First-principles data

* GaCuLaMg in F$\bar{4}$3m, no. 216: GAM electronic density of states near the Fermi level (within about 0.4 eV) 0.495 states/eV per atom
* GaZn$_{2}$Sc$_{3}$ in P$\bar{3}$m1, no. 164, neutral Zn vacancy (VZn), 36-atom host supercell: optPBE-vdW electronic density of states near the Fermi level (within about 0.4 eV) 0.816 states/eV per atom
* NiCo$_{3}$Ti$_{2}$ in R$\bar{3}$m, no. 166: SOGGA electronic density of states near the Fermi level (within about 0.4 eV) 1.412 states/eV per atom
* GaNbTiC in P$\bar{3}$m1, no. 164: r²SCAN electronic density of states near the Fermi level (within about 0.4 eV) 0.327 states/eV per atom
* LaUW2B8 in Amm2: AM05 electronic density of states near the Fermi level (within about 0.4 eV) 0.587 states/eV per atom, spin polarization near E$_{F}$ 7.15 %, maximum atom-resolved spin moment 0.230 Bohr magnetons
* Ba3CaSn2O9 in P-3m1: AM05 electronic density of states near the Fermi level (within about 0.4 eV) 0.818 states/eV per atom
* Ti6Al2N in Fm-3m: HSE06 (remark: doubtful: the cell's symmetry or starting geometry may have kept it from a lower structure) electronic density of states near the Fermi level (within about 0.4 eV) 0.832 states/eV per atom
* 1T-niobium disulfide in P$\bar{3}$m1, no. 164, substitutional C on the S site (CS), doped with 12.5% carbon: r²SCAN electronic density of states near the Fermi level (within about 0.4 eV) 0.348 states/eV per atom
* Y$_{3}$Si in Pnma, no. 62: PBEsol electronic density of states near the Fermi level (within about 0.4 eV) 1.240 states/eV per atom
* InPd$_{3}$Hf$_{2}$ in P$\bar{3}$m1, no. 164: SG4 electronic density of states near the Fermi level (within about 0.4 eV) 0.630 states/eV per atom
* Y2In3 in Fdd2: r²SCAN electronic density of states near the Fermi level (within about 0.4 eV) 0.658 states/eV per atom
* BiCu$_{3}$O$_{4}$ in Pm$\bar{3}$n, no. 223, substitutional S on the O site (SO), site fraction 1/16: r²SCAN electronic density of states near the Fermi level (within about 0.4 eV) 0.408 states/eV per atom
* Al$_{2}$Zn$_{13}$ in R$\bar{3}$m, no. 166, neutral antisite Al on the Zn sublattice (AlZn) (9-fold site), 30-atom host supercell: vdW-DF2 electronic density of states near the Fermi level (within about 0.4 eV) 0.266 states/eV per atom
* Zr$_{3}$Hf$_{2}$C$_{2}$N$_{3}$ in R3m, no. 160: vdW-DF-cx (remark: doubtful) electronic density of states near the Fermi level (within about 0.4 eV) 0.223 states/eV per atom
* PtCo$_{2}$Y$_{5}$ in Fmmm, no. 69, substitutional Ni on the Co site (NiCo), site fraction 1/8: PBEsol electronic density of states near the Fermi level (within about 0.4 eV) 0.951 states/eV per atom
* SnAl$_{5}$Sr$_{3}$Ba$_{2}$ in P$\bar{6}$m2, no. 187, substitutional Ga on the Al site (GaAl) (3-fold site), site fraction 1/20: r²SCAN+SOC (remark: doubtful) electronic density of states near the Fermi level (within about 0.4 eV) 0.322 states/eV per atom
* In$_{2}$Sc$_{2}$La$_{2}$O in I4/mmm, no. 139, neutral In vacancy (VIn), 35-atom host supercell: PBEsol electronic density of states near the Fermi level (within about 0.4 eV) 0.815 states/eV per atom
* AlSi$_{2}$O$_{6}$ in C222, no. 21: r²SCAN electronic density of states near the Fermi level (within about 0.4 eV) 0.588 states/eV per atom
* FeV$_{3}$Hf$_{2}$ in R$\bar{3}$m, no. 166, substitutional Ta on the Hf site (Ta$_{\mathrm{Hf}}$), site fraction 1/8: SOGGA electronic density of states near the Fermi level (within about 0.4 eV) 0.924 states/eV per atom
* AlGa$_{2}$Ca$_{5}$ in Fmmm, no. 69, neutral Ca vacancy (VCa) (14-fold site), 32-atom host supercell: r²SCAN electronic density of states near the Fermi level (within about 0.4 eV) 0.731 states/eV per atom
* CuTi$_{5}$Sb$_{2}$ in I4/mcm, no. 140: HSE12 electronic density of states near the Fermi level (within about 0.4 eV) 0.531 states/eV per atom
* IrCaSr$_{2}$ in Pnma, no. 62, substitutional Fe on the Ir site (FeIr), site fraction 1/8: r²SCAN electronic density of states near the Fermi level (within about 0.4 eV) 0.564 states/eV per atom, spin polarization near E$_{F}$ 2.68 %, net spin magnetic moment per cell 2.291 Bohr magnetons, maximum atom-resolved spin moment 2.945 Bohr magnetons
* Hg$_{2}$Cd$_{5}$MgTe$_{8}$ in Pm, no. 6, neutral Te vacancy (VTe) (site 5 of 8), 32-atom host supercell: HSE06 electronic density of states near the Fermi level (within about 0.4 eV) 0.091 states/eV per atom
* TaHfSe$_{2}$Te$_{2}$ in P$\bar{1}$, no. 2, neutral antisite Se on the Te sublattice (SeTe) (next to 1 Hf and 2 Ta), 24-atom host supercell: vdW-DF-cx electronic density of states near the Fermi level (within about 0.4 eV) 0.473 states/eV per atom